- α-cristobalite SiO2(101) with 4.9 single silanols per nm², reaction O-H* + CoCp(CO)2 → O-Co(CO)2* + CpH (first ligand exchange), 1.63 nm² cell: HSE06-D3(BJ)//r2SCAN+rVV10 (remark: r2SCAN+rVV10 missed its lab check on barriers; a spin crossing wasn't calculated) activation barrier (from the adsorbed state) 1.99 eV, transition-state energy (relative to the separated reactants) 1.19 eV, reverse barrier (from the adsorbed products) 0.60 eV, overall barrier (largest rise from any state to a later one, desorption included) 1.99 eV
- bare (100) surface of MgO, etch step CCl4(g) → CCl3 (on 2 Mg) + Cl (on 2 Mg), where the CCl3 is held only through its Cl, with no bond from its C to the surface (CCl4 breaking its C-Cl bond), lateral cell size: 1.41 nm²: r2SCAN+rVV10 (remark: not checked against measurements; the saddle may be that of another motion) activation barrier (from the adsorbed state) 1.42 eV, transition-state energy (relative to the separated reactants) 0.88 eV, overall barrier (largest rise from any state to a later one) 1.42 eV
- otherwise clean InP(110) surface, reaction C2H5* + H* → C2H6(g) (recombinative desorption) at two top atoms that face each other across a trough (In-C2H5 and P-H), 1.47 nm² simulation cell: ωB97M-V//r2SCAN+rVV10 (remark: r2SCAN+rVV10 missed its lab check on barriers) activation barrier 1.36 eV, reverse barrier (from the adsorbed products) 2.15 eV
- otherwise adsorbate-free Si(001)-2×1 at +1.5% in-plane strain, reaction SiH2Cl* → SiH2* + Cl* (decomposition of an adsorbed fragment; the group's Cl moves to a surface Si atom that is three or more bonds from its site, and its Si atom bonds to a surface Si atom that is two bonds from its site) at the two atoms of one dimer (Si-SiH2Cl and Si-Cl), 2.44 nm² simulation cell: RPBE//r2SCAN+rVV10 (remark: r2SCAN+rVV10 missed its lab check on barriers; a state with two lone dangling bonds may have a lower, spin-polarized form; the reference surface relaxed to a lower form) activation barrier 0.78 eV, reverse barrier 1.08 eV
- otherwise clean InN(10-10), reaction H2O(g) + CH3* → OH* + CH4(g) (exchange with a surface group; the molecule's H atom bonds to the surface group's C atom, and the rest of the molecule stays on the surface) at a surface In atom, a neighbouring N bears H, 1.61 nm² cell: RPBE//r2SCAN+rVV10 (remark: not checked against measurements) activation barrier (from the adsorbed state) 0.91 eV, transition-state energy (relative to the separated reactants) 0.52 eV, reverse barrier (from the adsorbed products) 1.05 eV
- otherwise clean 2×1 surface of fully strained Si₀.₅Ge₀.₅(001) on Si, in-plane strain −2.0%, reaction PH* → P* + H* (decomposition of an adsorbed fragment; the group's H moves to a surface Si atom that is two bonds from its site) bridging the two atoms of one dimer (Si and Si), 2.36 nm² simulation cell: r2SCAN+rVV10 (remark: this method missed its lab check on barriers; one random arrangement of the alloy) activation barrier 0.83 eV, reverse barrier 0.80 eV
- Ge(111) terminated by one H atom per outermost Ge atom, reaction Ge-H* + AlMe3 → Ge-AlMe2* + CH4 (ligand exchange on a hydrogen-ended surface), 1.25 nm² simulation cell: ωB97M-V//r2SCAN+rVV10 with a CCSD(T) cluster correction (remark: not checked against measurements) activation barrier (from the adsorbed state) 1.07 eV, transition-state energy (relative to the separated reactants) 0.61 eV, reverse barrier (from the adsorbed products) 1.75 eV, overall barrier (largest rise from any state to a later one, desorption included) 1.07 eV
- Si₂N₂O (amorphous), reaction Si-N + CH3OH → Si-OCH3 + H-N of one molecule with one Si-N bond, for one typical Si–N bond of length 1.69 Å, Si bound to 1 O and 3 N, departing N bound to 3 Si, Si–N–Si angles of 90° and 156° to this bond: PBE0-D3(BJ) on r2SCAN+rVV10 geometries (remark: barely checked against measurements; a learned potential made the glass; other bonds change too; probably about 0.2 eV too low, to judge by coupled cluster on molecules; includes the molecule's move from another atom, where it may react more easily; the attacked bond doesn't fully break) activation barrier (from the molecule's lowest state beside the bond) 1.78 eV
- amorphous Al₂O₃ with an areal fluorine density of 7.2 atoms/nm², etch step *AlF2 + *O + HF(g) + H2O(g) → *AlF2-F + *O-H + H2O(g), where F is shared with Al (HF splitting its H-F bond over AlF2 and O, with H2O as the proton's relay), one Al at the site, starting with bonds of 1.65 and 1.72 Å to F and of 1.79 and 1.82 Å to O, simulation cell of 1.11 nm²: RPBE//r2SCAN+rVV10 (remark: not checked against measurements; a higher saddle may lie on the way; one patch of a glass that a learned potential made; one site of one small amorphous model; other bonds change too; the barrier may be largely the molecule's release from another site; the molecule first splits at other atoms; the saddle covers only a later part of the step; the surface is metastable, as it has a lower form) activation barrier (from the adsorbed state) 0.88 eV, transition-state energy (relative to the separated reactants) -0.64 eV
- otherwise clean c(4×4)α-reconstructed GaAs(001), reaction AsH2C(CH3)3(g) + Cl* → AsHC(CH3)3* + HCl(g) (exchange with a surface group; the molecule's H atom bonds to the surface group's Cl atom, and the rest of the molecule stays on the surface) at a surface Ga atom, H on a neighbouring As, middle dimer of its block, 1.28 nm² cell: RPBE//r2SCAN+rVV10 (remark: not checked against measurements; the barrier may be largely the molecule's release from another site) activation barrier (from the adsorbed state) 1.64 eV, transition-state energy (relative to the separated reactants) 1.53 eV
- β-Si3N4(0001) with 6.0 OH and 6.0 NH per nm², etch step (*N)2(*NH)Si(OH) + H2O(g) → (*N)(*NH)Si(OH)2 + *NH (H2O breaking the Si-N back bond (to *N), with a neighbouring group of the surface as the proton's relay), 1.50 nm² cell: RPBE//r2SCAN+rVV10 (remark: r2SCAN+rVV10 missed its lab check on barriers; the saddle may be that of another motion; the surface is metastable, as it has a lower form) activation barrier (from the adsorbed state) 2.11 eV, transition-state energy (relative to the separated reactants) 1.88 eV, reverse barrier 0.35 eV
- clean InAs(001) beta2(2x4), reaction H2(g) → H* + H* (dissociative adsorption) at the two atoms of one dimer (bare As and bare As), dimer of the uppermost layer, lateral cell area of 2.96 nm²: RPBE//r2SCAN+rVV10 (remark: r2SCAN+rVV10 missed its lab check on barriers) activation barrier (from the adsorbed state) 2.20 eV, transition-state energy (relative to the separated reactants) 2.25 eV, reverse barrier 1.36 eV, overall barrier (largest rise from any state to a later one) 2.25 eV
- OH-terminated anatase TiO₂(001) with 4.7 terminal OH groups per nm², reaction OH* + tBuOH → OtBu* + H2O (surface group's replacement), 1.28 nm² simulation cell: ωB97M-V//r2SCAN+rVV10 (remark: not checked against measurements) activation barrier (from the adsorbed state) 0.32 eV, transition-state energy (relative to the separated reactants) -0.51 eV, reverse barrier (from the adsorbed products) 0.24 eV, overall barrier (largest rise from any state to a later one, desorption included) 0.45 eV
- hydroxylated bixbyite In2O3(111), with 3.4 bridging OH per nm², reaction O-H* + GaMe3 → O-GaMe2* + CH4 (first ligand exchange), 1.78 nm² cell: ωB97M-V//r2SCAN+rVV10 (remark: r2SCAN+rVV10 missed its lab check on barriers; a higher saddle may lie on the way) activation barrier (from the adsorbed state) 1.18 eV, transition-state energy (relative to the separated reactants) -0.35 eV, reverse barrier (from an intermediate) 1.64 eV, overall barrier (largest rise from any state to a later one, desorption included) 1.18 eV
- hydroxylated rutile SnO2(110), with 4.7 terminal OH and 4.7 bridging OH per nm², reaction OH* + phenol → OPh* + H2O (surface group's replacement), 1.29 nm² cell: HSE06-D3(BJ)//r2SCAN+rVV10 (remark: not checked against measurements; sensitive to the slab's thickness) activation barrier (from the adsorbed state) 1.31 eV, transition-state energy (relative to the separated reactants) 0.38 eV, reverse barrier (from the adsorbed products) 1.16 eV, overall barrier (largest rise from any state to a later one, desorption included) 1.31 eV
- NH-terminated TiN(111) with NH at every N site of the next layer, reaction N-H* + ZnEt2 → N-ZnEt* + C2H6 (first ligand exchange), 0.93 nm² simulation cell: RPBE//r2SCAN+rVV10 (remark: r2SCAN+rVV10 missed its lab check on barriers) activation barrier (from the adsorbed state) 1.18 eV, transition-state energy (relative to the separated reactants) 1.56 eV, reverse barrier (from the adsorbed products) 2.02 eV, overall barrier (largest rise from any state to a later one, desorption included) 1.56 eV
- amorphous InGaZnO₄ with 6.9 × 10¹⁴ OH groups/cm², reaction O-H* + InEt3 → O-InEt2* + C2H6 (first ligand exchange), computational cell spanning 1.16 nm^2: rev-vdW-DF2//r2SCAN+rVV10 (remark: r2SCAN+rVV10 missed its lab check on barriers; one patch of a glass that a learned potential made) activation barrier (from the adsorbed state) 0.31 eV, transition-state energy (relative to the separated reactants) -0.97 eV, reverse barrier (from the adsorbed products) 1.50 eV, overall barrier (largest rise from any state to a later one, desorption included) 0.31 eV
- otherwise H-terminated 4H-SiC(112̄0), reaction AlCl3(g) → AlCl2* + Cl* (dissociative adsorption; AlCl2 goes to the C atom and Cl to the Si atom) at two bonded surface atoms (bare Si and bare C), computational cell spanning 1.07 nm^2: r2SCAN+rVV10 (remark: this method missed its lab check on barriers; a higher saddle may lie on the way; the saddle covers only a later part of the step) activation barrier (from the start of the path) 0.00 eV, transition-state energy (relative to the separated reactants) -2.89 eV
- GeSe (amorphous), reaction Ge-Ge + HF → Ge-F + H-Ge of one molecule with one Ge-Ge bond, for the bond with the lowest-lying transition state identified: rev-vdW-DF2 on r2SCAN+rVV10 geometries (remark: barely checked against measurements; a learned potential made the glass; probably about 0.2 eV too low, to judge by coupled cluster on molecules) activation barrier (from the molecule's lowest state beside the bond) 0.50 eV
- bare Al(111), reaction F* + SiF3* → SiF4 (ligand's removal by a reducing agent's fragment; following SiF4 → SiF3* + F*; the grafted Si is bonded to one Al of the surface), 1.10 nm² cell: RPBE//r2SCAN+rVV10 (remark: not checked against measurements; the reference surface isn't in its lowest form) activation barrier 0.37 eV
- otherwise clean AlN(101̄0) surface, reaction SiH2Cl2(g) + NH2* → NH(SiH2Cl)* + HCl(g) (exchange with a surface group; the two bonds swap partners) at a surface Al atom, one N neighbour carrying H, 1.23 nm² slab cell: RPBE//r2SCAN+rVV10 (remark: not checked against measurements; no saddle was found; the reference surface relaxed to a lower form; the surface rearranged as it relaxed) activation barrier (from the adsorbed state) 2.47 eV
- hydroxylated m-HfO₂(1̄11) (2.3 terminal OH nm⁻², 2.3 bridging OH nm⁻²), reaction O-TiCl3* + H2O → O-TiCl2(OH)* + HCl (co-reactant's ligand exchange; following O-H* + TiCl4 → O-TiCl3* + HCl; the grafted Ti is bonded to two O of the surface), computational cell spanning 1.31 nm^2: rev-vdW-DF2//r2SCAN+rVV10 (remark: r2SCAN+rVV10 missed its lab check on barriers; a higher saddle may lie on the way; the barrier may be largely the molecule's release from another site; the products lie above the transition state; the saddle covers only part of the step) activation barrier (from the adsorbed state) 1.28 eV, transition-state energy (relative to the separated reactants) -0.04 eV
- otherwise H-passivated Ge(001)-2×1 surface, reaction Br* + H* → HBr(g) (recombinative desorption) at facing atoms of two dimer rows (Ge-Br and Sn-H), 2.56 nm² simulation cell: RPBE//r2SCAN+rVV10 (remark: r2SCAN+rVV10 missed its lab check on barriers; a spin crossing wasn't calculated; a state with two lone dangling bonds may have a lower, spin-polarized form; no saddle was found) activation barrier 1.73 eV
- ZrO₂ (amorphous), reaction Zr-O + HBr → Zr-Br + H-O of one molecule with one Zr-O bond, breaking one 1.96 Å bond, chosen for its low saddle-point energy, between an attacked Zr with 6 O ligands and a leaving O linking 2 Zr at an angle of 146°: rev-vdW-DF2 on r2SCAN+rVV10 geometries (remark: barely checked against measurements; a learned potential made the glass; other bonds change too; probably about 0.2 eV too low, to judge by coupled cluster on molecules; the search is unsure in glasses with a metal; next to no barrier is left with zero-point energy) activation barrier (from the molecule's lowest state beside the bond) 0.06 eV